When the reaction SiH3Cl(g) → SiH3* + Cl* (dissociative adsorption) at two neighbouring atoms of a step's edge (bare Si and bare Si) on otherwise H-covered Si(001)-2×1 with unrebonded SB steps (4.73 nm² cell) is calculated with RPBE//r²SCAN+rVV10 (remark: not checked against measurements), the precursor-state adsorption energy before reaction (negative = bound) is 0.24 eV and the E_rxn (product vs. separated reactants) is -1.51 eV.